First-principles data

Calculations on HfPb2GeO8 in Pmmm with PET-MAD-S 1.6 (machine-learned potential) yield a bulk modulus of 182 GPa.

Calculations on Ca2CuIn in P4/mmm (at the lattice parameters of Ca2AgIn) with r²SCAN (remark: doubtful) yield a mean Fermi velocity of 5.118 10⁵ m/s.

Calculations on ordered ScP0.25As0.75 in Cmmm (uniaxial [010] strain of -3%) with r²SCAN yield a lattice constant a of 7.727 Å, a lattice constant b of 10.55 Å, a lattice constant c of 3.858 Å, a density of 4.600 g/cm³, a mean distance to the nearest neighbour of 2.631 Å and a shortest distance from As to its first shell of neighbours of 2.638 Å.

With HSE, we obtain for Ta2Sn in P63/mmc a formation energy of 0.12 eV per atom.

With TM, we obtain for MgMoBr6 in R-3 a net magnetic moment of 0.25 μB per atom.

With r²SCAN, we obtain for W5Ru3 in P4/mmm a density of states within about 0.2 eV of the Fermi level of 1.242 states/eV per atom.

With RPA@r2SCAN, we obtain for β-NbH a formation energy of -0.23 eV per atom.

Calculations on In3BSb4 in I-42m with HSE (remark: without LO-TO splitting) yield a highest zone-center phonon frequency of 523 cm⁻¹.

Calculations on Na4Zn in I4/mmm with GGA-PBEsol (remark: without LO-TO splitting) yield a highest zone-center phonon frequency of 141 cm⁻¹.

With GGA-PBEsol, we obtain for ordered Mg0.5Zn0.5S0.875Se0.125 in P3m1 an elastic constant C13 of 42.05 GPa, an elastic constant C33 of 116.0 GPa, an elastic constant C44 of 16.57 GPa, a Poisson's ratio (Hill average) of 0.345, a longitudinal speed of sound in a polycrystal of 5.403 km/s and a transverse speed of sound in a polycrystal of 2.630 km/s.

With HSE, we obtain for IrCu in P4mm a density of states within about 0.2 eV of the Fermi level of 0.613 states/eV per atom.

With r²SCAN, we obtain for TiCuAg in I4mm a volume of 15.1 Å³ per atom.

With GGA-PBEsol, we obtain for Al5AsSb4 in R3m (-0.8% biaxial strain in the (0001) plane) an energy relative to the unstrained cell of 1.399 meV/atom and a mean in-plane stress, positive in tension of -0.979 GPa.

With r2SCAN+D4, we obtain for ordered Sr2.5Ca0.5Ag2Zn in C2/m (under 8 GPa pressure) a density of states within about 0.4 eV of the Fermi level of 0.641 states/eV per atom.

Experimentally, unstrained BN (hexagonal, P63/mmc) has a band gap of 6.4 eV (approximate). With GFN1-xTB (tight binding), we obtain for h-BN (uniaxial [11-20] strain of -0.5%) a computed band gap of 4.04 eV.

With r²SCAN, we obtain for Nb5V2 in R-3m a volume of 16.7 Å³ per atom.

With HSE, we obtain for NbWTiC3 in P3m1 (at the lattice parameters of NbWSiC3) (remark: without LO-TO splitting) a highest zone-center phonon frequency of 767 cm⁻¹.

With LDA, we obtain for Sr2HgF6 in Immm a computed band gap of 2.80 eV.

Calculations on Ca4TeSIBr in P2/m with HSE yield a longitudinal speed of sound in a polycrystal of 3.766 km/s, a transverse speed of sound in a polycrystal of 2.184 km/s and an elastic Debye temperature of 234.3 K.

With GGA-PBEsol, we obtain for ZrVC in C2/m (remark: without LO-TO splitting) a highest zone-center phonon frequency of 693 cm⁻¹.

Calculations on AgLaZnIn2 in I4mm with GGA-PBEsol yield a resistivity times mean free path, ρλ (in the basal plane) of 12.32 10⁻¹⁶ Ω m², a resistivity times mean free path, ρλ (along c) of 16.82 10⁻¹⁶ Ω m², a Poisson's ratio (Hill average) of 0.309, a longitudinal speed of sound in a polycrystal of 3.839 km/s, a transverse speed of sound in a polycrystal of 2.019 km/s and an elastic Debye temperature of 237.1 K.

Calculations on IrRuO4 in Cmmm (1 + 1 superlattice) with SCAN+rVV10 yield a volume of 10.4 Å³ per atom.

With HSE, we obtain for BaRh2Cd in R-3m (remark: doubtful) a mean Fermi velocity of 5.439 10⁵ m/s.

With HISS, we obtain for Ni2Ge in P6_3/mmc (under biaxial strain of -1% in the (11-20) plane) a volume of 11.2 Å³ per atom.